{"formula": "perovskite-structured PbTiO3", "case": "(111) film at +2% biaxial strain, space group Cm", "xc": "r²SCAN+rVV10", "remark": "not checked against measurements", "strain energy relative to the unstrained cell [meV per formula unit]": 101.5, "mean in-plane stress σ∥ (tension positive) [GPa]": 6.5}
{"formula": "2H-molybdenum disulphide", "case": "(W_Mo + N_S) complex, 2H polytype, at the measured lattice, charge -1, Cs symmetry, local vibrational mode: the 3rd highest of 4", "xc": "GGA-PBEsol", "wave number within the harmonic approximation [1/cm]": 542}
{"formula": "gaseous MgCp2(OH2)", "case": "name: aquabis(cyclopentadienyl)magnesium", "xc": "ωB97M-V//ωB97X-D3(BJ)", "remark": "not checked against measurements", "vertical IE [eV]": 7.68, "AIE [eV]": 7.28}
{"formula": "dissociation of adsorbed HfI4 into adsorbed HfI3 and I on the Hf/N-terminated HfN(100) surface", "xc": "optB88-vdW//rev-vdW-DF2", "remark": "this method puts whole depositions too far uphill", "ΔE_rxn (species adsorbed separately) [eV]": 0.45}
{"formula": "4H-silicon carbide", "case": "(C_i + Ti_Si) complex, 4H polytype, charge -1, Cs symmetry, local vibrational mode: the 3rd highest of 3, mostly of atoms other than the defect's C, in a phonon gap", "xc": "PBEsol at r²SCAN's lattice", "remark": "its lab check passed, but had no case like this", "wave number within the harmonic approximation [1/cm]": 659}
{"formula": "ScAl7N8", "sg": "Cm, #8", "case": "Si_i defect, an ordered alloy", "xc": "r²SCAN", "remark": "this charge state isn't settled", "Bader charge on Si for defect charge state q = 0 [e]": -0.06}
{"formula": "sublimation Hf2(C7H17N2O)2(OEt)6(s) → Hf2(C7H17N2O)2(OEt)6(g) (C7H17N2O has SMILES CN(C)CC([O-])CN(C)C)", "case": "molecular crystal, space group P-1, 2 formula units per primitive cell, hypothetical packing copied from the Ti analogue, an ordered model of a disordered crystal", "xc": "rev-vdW-DF2", "remark": "this method missed its lab check on differences between like compounds; this functional's sublimation energies depend on the pseudopotentials", "sublimation energy at 0 K without ZPE [kJ/mol]": 196.6, "ΔH_sub(298 K) estimated as ΔE_static − 2RT [kJ/mol]": 191.6, "static sublimation energy without molecular relaxation [kJ/mol]": 206.7, "monomer relaxation energy E(optimized) − E(crystal geometry) [kJ/mol]": -10.2}
{"formula": "boron nitride", "sg": "F-43m, #216", "case": "(S_N + O_N) complex, charge +1, spin 1/2, about Cs symmetry, nucleus: N with 4 B at 1.53 to 1.58 Å, 4.0 Å from the atom with the most spin", "xc": "HSE", "remark": "this charge is never the stable one", "principal component of A(¹⁴N) with the smallest absolute value [MHz]": 10.8, "¹⁴N HFC principal value Aii (second largest in magnitude) [MHz]": 10.8, "A(¹⁴N) principal value (largest in magnitude) [MHz]": 12.5, "core spin-polarisation contribution to the ¹⁴N Fermi contact term [MHz]": -0.27}